We ran r²SCAN ΔSCF on an O atom (neighbours Zn at 1.88 Å (which has 4 O), Zn at 1.94 Å (4 O), Zn at 2.00 Å (4 O); 1.52 Å from the defect) at an O vacancy holding one H (charge -1; as H on metal; the missing O was bonded to 1 Ga and 2 Zn; nearest metals Zn at 1.6 Å, Zn at 1.9 Å, Ga at 2.0 Å, Zn at 2.9 Å and Ga at 3.3 Å) in amorphous InGaZnO_x (In/Ga/Zn molar ratio 1/1/2) (remark: not checked against measurements; a learned potential made the glass; it may ionize in a larger cell; metals trap two of the electrons, and in HSE06 such forms are almost never as stable as charge +1; without the cell's charged background, about 0.2 eV higher per unit of positive charge) and found that its oxygen 1s core-level binding energy minus its mean value in the film without defects is -1.36 eV. We ran HSE06 ΔSCF on r²SCAN+rVV10 geometries on an O atom (bonded to O and Si of the surface) of adsorbed atomic O on SiO₂(101) (α-cristobalite, 4.9 F nm⁻²) (surface concentration Γ = 0.61 nm⁻²) (remark: not checked against measurements; a bond of the surface opens; less sure, as electrons probably drifted into a level that the hole pulls down) and found that its O 1s BE shift from O with 2 bonded H neighbors in H₂O vapor is 0.41 eV. When the O atom (of those within 4 Å) whose 1s level changes most at an O vacancy (charge +2) in amorphous ternary oxide containing indium and gallium in a mole ratio of 1 to 5 is calculated with LAK ΔSCF on r²SCAN geometries (remark: not checked against measurements; a learned potential made the glass; without the cell's charged background, about 0.2 eV higher per unit of positive charge; some sites aren't minima in HSE06; some sites include a lasting rearrangement of the glass), the average O 1s chemical shift from the mean oxygen binding energy in the defect-free film (8 sites) is 0.32 eV, the Eb(O 1s, lowest of 8 sites) − Eb(O 1s, defect-free film mean) is -0.86 eV and the maximum ΔEB(O 1s) over 8 sites, referenced to the mean for O in the defect-free film is 1.00 eV. When an O atom (neighbours Ga at 1.92 Å (which has 4 O), Zn at 1.97 Å (4 O), In at 2.13 Å (5 O), Zn at 2.25 Å (5 O); 2.48 Å from the defect) at an O vacancy (charge 0; the missing O was bonded to 3 In and 1 Ga; nearest metals Ga at 1.8 Å, In at 2.0 Å, In at 2.3 Å, In at 2.6 Å and Ga at 3.6 Å) in InGaZnO₄ (amorphous) is calculated with HSE06 ΔSCF on r²SCAN geometries (remark: not checked against measurements; a learned potential made the glass; it may ionize in a larger cell), the oxygen 1s core-level binding energy minus its mean value in the film without defects is 0.20 eV. We ran r²SCAN ΔSCF on HSE06 geometries on an O atom (bonded to 3 Si at 1.76 to 1.86 Å; 2.6 Å from the defect's centre; 1.6 Å into the Si from the interface) at interstitial H (charge +1; 0.5 Å into the amorphous SiO2 from the interface) in a stack of compressively strained SiO₂/Si(001) (1.5% biaxial) (remark: atoms' shifts narrowly missed their lab check; one small model of the interface; includes a wider rearrangement of the stack; a final state kept from drawing electrons into an empty level) and found that its O 1s CLS vs. the same atom with the defect absent is 2.20 eV. When an O atom (neighbours Zn at 1.97 Å (which has 3 O), Zn at 2.00 Å (4 O), Zn at 2.09 Å (4 O), In at 2.10 Å (5 O); 2.43 Å from the defect) at an O vacancy (charge 0; the missing O was bonded to 2 In and 2 Zn; nearest metals Zn at 1.7 Å, In at 2.0 Å, Zn at 2.3 Å, In at 2.5 Å and In at 3.2 Å) in amorphous InGaZnO_x (In/Ga/Zn molar ratio 3/1/2) is calculated with HSE06 ΔSCF on r²SCAN geometries (remark: not checked against measurements; a learned potential made the glass; it may ionize in a larger cell), the oxygen 1s core-level binding energy minus its mean value in the film without defects is 0.26 eV. When substitutional tin on the yttrium site in cubic Y₂O₃ (Ia3̄, cubic) (charge +1, on the Y site with 6 O at 2.28 Å, atom: O with 1 Sn at 2.12 Å and 3 Y at 2.30 to 2.38 Å, 2.1 Å from the defect) is calculated with HSE06 ΔSCF on r²SCAN geometries (remark: such values missed their lab check), the change in oxygen 1s binding energy from its perfect-crystal value is 0.62 eV. We ran HSE06 ΔSCF on r²SCAN geometries on an O atom (neighbours Ga at 1.87 Å (which has 4 O), Ga at 1.90 Å (4 O), In at 2.23 Å (5 O), In at 2.62 Å (5 O); 2.4 Å from the defect) at an O vacancy holding one H (charge +1; as H on metal; the missing O was bonded to 3 In; nearest metals In at 2.0 Å, In at 2.2 Å, In at 2.2 Å, Ga at 3.0 Å and Zn at 3.1 Å) in amorphous InGaZnO_x (In/Ga/Zn molar ratio 4/2/3) (remark: not checked against measurements; a learned potential made the glass; without the cell's charged background, about 0.2 eV higher per unit of positive charge) and found that its oxygen 1s core-level binding energy minus its mean value in the film without defects is 0.57 eV. When O on C's site next to O on C's site in 4H-SiC (P63mc) (4H polytype, charge 0, on the C site with 4 Si at 1.88 to 1.90 Å, atom: O with 2 Si at 1.67 to 1.72 Å, part of the defect) is calculated with r²SCAN ΔSCF (remark: such values missed their lab check), the ΔEB(O 1s) relative to O_C (q = +2) is -3.02 eV, the initial-state O 1s binding-energy shift with respect to the O_C defect with charge +2 is -3.47 eV and the final-state contribution to the O 1s core-level shift relative to O on the C site in charge state +2 is 0.45 eV. When the complex formed by substitutional copper on the zinc site and substitutional tin on the zinc site in ZnO (charge +1, atom: O with 1 Sn at 1.95 Å, 2 Zn at 2.01 Å and 1 Cu at 2.31 Å, 2.0 Å from the defect) is calculated with PBEsol ΔSCF on r²SCAN geometries (remark: such values missed their lab check), the change in oxygen 1s binding energy from its perfect-crystal value is 0.81 eV. We ran HSE06 ΔSCF on an O atom (bonded to 1 Zn at 1.93 Å and 2 In at 2.02 to 2.10 Å; 6.3 Å into the amorphous In3GaZn2O8 from the interface) in a stack of a-Al₂O₃/a-In₃GaZn₂O₈ stack (remark: atoms' shifts narrowly missed their lab check; one small model of the interface) and found that its O 1s binding energy shift relative to the average inside the amorphous In₃GaZn₂O₈ is -0.43 eV. When an O atom (neighbours Ga at 1.88 Å (which has 4 O), Zn at 2.17 Å (4 O), In at 2.20 Å (6 O), In at 2.23 Å (5 O); 2.69 Å from the defect) at an O vacancy (charge +2; the missing O was bonded to 3 In and 1 Ga; nearest metals Ga at 2.1 Å, In at 2.5 Å, In at 2.5 Å, In at 2.7 Å and In at 3.3 Å) in amorphous InGaZnO_x (In/Ga/Zn molar ratio 3/1/1) is calculated with HSE06 ΔSCF on r²SCAN geometries (remark: not checked against measurements; a learned potential made the glass; without the cell's charged background, about 0.2 eV higher per unit of positive charge), the oxygen 1s core-level binding energy minus its mean value in the film without defects is 0.58 eV. When Ti on In's site in bixbyite In2O3 (Ia-3) (charge +1, on the In site with 6 O at 2.13 to 2.23 Å, atom: O with 1 Ti at 1.97 Å and 3 In at 2.22 to 2.32 Å, 2.0 Å from the defect) is calculated with HSE06 ΔSCF on r²SCAN geometries (remark: such values missed their lab check), the change in oxygen 1s binding energy from its perfect-crystal value is 0.44 eV. When substitutional yttrium on the hafnium site in monoclinic HfO₂ (charge -1, atom: O with 2 Hf at 1.99 to 2.08 Å and 1 Y at 2.17 Å, 2.2 Å from the defect) is calculated with r²SCAN ΔSCF (remark: such values missed their lab check), the O 1s core-level shift relative to the same site in the perfect crystal is -0.58 eV, the ΔEB(O 1s) relative to the perfect-crystal O site average is -0.82 eV, the initial-state term of ΔEB(O 1s) (defective minus perfect crystal, same site) is -0.62 eV and the core-hole screening component of the oxygen 1s XPS chemical shift vs. the same crystallographic site in the defect-free crystal is 0.04 eV. We ran PBEsol ΔSCF on r²SCAN geometries on the complex formed by substitutional zinc on the aluminum site and interstitial hydrogen in sapphire (Al₂O₃) (charge 0, atom: O with 1 H at 0.99 Å, 3 Al at 1.88 to 2.11 Å and 1 Zn at 2.40 Å, 1.0 Å from the defect) (remark: such values missed their lab check) and found that its change in oxygen 1s binding energy from its perfect-crystal value is 1.70 eV. When an O atom (bonded to C, and to 2 Ru of the surface) of intact adsorbed benzaldehyde on bare Ru(0001) (coverage 0.99 per nm²) is calculated with r²SCAN ΔSCF on r²SCAN+rVV10 geometries (remark: not checked against measurements), the core-level O 1s binding-energy shift (relative to O bonded to C in gaseous benzaldehyde, after adding the adsorbate-free surface's work function) is -1.85 eV, the initial-state part of the O 1s shift (relative to O bonded to C in gaseous benzaldehyde, after adding the adsorbate-free surface's work function) is 1.56 eV and the final-state (screening) part of the O 1s shift (relative to O bonded to C in gaseous benzaldehyde, after adding the adsorbate-free surface's work function) is -3.41 eV. When an O atom (bonded to 2 Si at 1.61 to 1.62 Å with an angle of 132°; 2.9 Å into the amorphous SiO2 from the Si/SiO2 interface at the channel's upper face) in a stack of HfO₂/SiO₂ doped with Al on (001)-oriented Si is calculated with PBEsol ΔSCF on HSE06 geometries (remark: atoms' shifts narrowly missed their lab check; one small model of the interface), the O 1s binding energy minus its mean inside the amorphous SiO₂ on the top side of the channel is -0.07 eV, the ΔE_init(O 1s) relative to the mean binding energy inside the a-SiO₂ on the channel's upper face is -0.01 eV and the screening contribution to the O 1s binding-energy shift, referenced to the average inside the amorphous SiO₂ on top of the channel is -0.06 eV. We ran LAK ΔSCF on r²SCAN geometries on an O atom (bonded to 3 Al at 1.81 to 1.86 Å; 5.1 Å into the amorphous Al2O3 from the electrode's outer plane) in a stack of amorphous Al2O3 between TaN(001) electrodes with 4.8 more O per nm² (remark: atoms' shifts narrowly missed their lab check; one small model of the interface; the stack has a lower, rebuilt form; the shift's zero is unsure by a few tenths of an eV) and found that its ΔBE(O 1s) vs. the mean in amorphous Al₂O₃ at 3–5.5 Å from the metal is 0.17 eV. When an O atom (neighbours Zn at 1.95 Å (which has 4 O), Zn at 1.97 Å (4 O), In at 2.03 Å (5 O); 2.95 Å from the defect) at an O vacancy holding one H (charge -1; as H on metal; the missing O was bonded to 1 In, 1 Ga and 1 Zn; nearest metals Ga at 1.6 Å, In at 2.2 Å, Zn at 2.9 Å, In at 3.3 Å and In at 3.5 Å) in amorphous In-Ga-Zn oxide (In:Ga:Zn = 5:1:6) is calculated with LAK ΔSCF on r²SCAN geometries (remark: not checked against measurements; a learned potential made the glass; it may ionize in a larger cell; metals trap two of the electrons, and in HSE06 such forms are almost never as stable as charge +1; without the cell's charged background, about 0.2 eV higher per unit of positive charge), the oxygen 1s core-level binding energy minus its mean value in the film without defects is -0.48 eV. We ran PBEsol ΔSCF on HSE06+D3(BJ) geometries on the mean line of the regular O atoms inside the amorphous Al2O3 in a stack of non-crystalline Al₂O₃ on (001)-oriented SnO (remark: one small model of the interface; includes this model's interface dipole) and found that its ΔEB(O 1s) referenced to the average line position inside the SnO is 1.36 eV. We ran LAK ΔSCF on r²SCAN geometries on an O atom (neighbours In at 2.12 Å (which has 6 O), In at 2.15 Å (5 O), In at 2.16 Å (6 O), In at 2.22 Å (6 O)) in amorphous ternary oxide containing indium and zinc in a mole ratio of 5 to 1 (quenched, defect-free, sample ID 1) (remark: not checked against measurements; a learned potential made the glass) and found that its oxygen 1s core-level binding energy minus its mean value in the film without defects is 0.26 eV. We ran LAK ΔSCF on r²SCAN geometries on an O atom (bonded to 1 Ti at 1.98 Å and 2 Zr at 2.08 to 2.17 Å; 0.9 Å from the defect's centre; 2.0 Å into the monoclinic ZrO2(010) from the electrode's outer plane) at an O vacancy (2.0 Å into the monoclinic ZrO2(010) from the electrode's outer plane) in a stack of m-ZrO₂(010) with TiN(001) top and bottom electrodes and 5.5 additional O atoms per nm² (remark: atoms' shifts narrowly missed their lab check; one small model of the interface; includes a wider rearrangement of the stack; atoms move off their sites; the defect has rebonded away from its first site) and found that its O 1s CLS vs. the same atom with the defect absent is 0.48 eV. When an oxygen divacancy in ordered Hf₀.₅Zr₀.₅O₂ (Pc, monoclinic) (polar orthorhombic phase, Hf and Zr in alternate (001) planes, charge 0, on the O site with 2 Hf at 2.12 to 2.24 Å and 2 Zr at 2.15 to 2.26 Å, atom: O with 2 Hf at 2.10 to 2.17 Å and 2 Zr at 2.16 to 2.33 Å, 2.4 Å from the defect) is calculated with r²SCAN ΔSCF (remark: such values missed their lab check), the O 1s core-level shift relative to the same site in the perfect crystal is 0.09 eV, the ΔEB(O 1s) relative to the perfect-crystal O site average is 0.31 eV, the initial-state term of ΔEB(O 1s) (defective minus perfect crystal, same site) is 0.19 eV and the core-hole screening component of the oxygen 1s XPS chemical shift vs. the same crystallographic site in the defect-free crystal is -0.10 eV. We ran LAK ΔSCF on r²SCAN geometries on an O atom (neighbours In at 2.06 Å (which has 5 O), In at 2.14 Å (5 O), In at 2.19 Å (6 O); 3.16 Å from the defect) at an O vacancy (charge 0; the missing O was bonded to 3 In and 1 Zn; nearest metals In at 2.0 Å, In at 2.4 Å, Zn at 2.6 Å, In at 2.8 Å and Zn at 3.4 Å) in amorphous In-Zn oxide (In:Zn = 1:1) (remark: not checked against measurements; a learned potential made the glass) and found that its oxygen 1s core-level binding energy minus its mean value in the film without defects is -0.46 eV.